orthorhombic CaAuGe (space group Imm2) was studied in DFT-r2SCAN, where its electron occupation of the 5d subshell per gold atom equals 9.7, its occupied Au 5d band center relative to the Fermi level equals -5.34 eV, its electron occupation of the 4s subshell per germanium atom equals 1.6, its occupied Ge 4s band center relative to the Fermi level equals -9.03 eV, its electron occupation of the 4p subshell per germanium atom equals 3.5 and its occupied Ge 4p band center relative to the Fermi level equals -3.33 eV.
The 155Gd Mössbauer spectrum of cubic Gd$_{4}$IrCd (space group F$\bar{4}$3m) was studied in DFT-r2SCAN, where its ⟨δ⟩ relative to the SmPd$_{3}$ source equals 0.11 mm/s.
InTc3O12 (space group R3c) was studied in DFT-r2SCAN, where its absolute value of the nuclear quadrupole coupling constant of technetium equals 9.14 MHz and its highest pure quadrupole resonance frequency of technetium equals 1.51 MHz.
Within DFT-r2SCAN, orthorhombic SrIr$_{2}$Ga$_{3}$ (space group Cmcm) is found to have a Sr 4d partial density of states at the Fermi level per eV per Sr atom of 0.36, an Ir 5d partial density of states at the Fermi level per eV per Ir atom of 0.41, a Ga 4s partial density of states at the Fermi level per eV per Ga atom of 0.028 and a Ga 4p partial density of states at the Fermi level per eV per Ga atom of 0.23.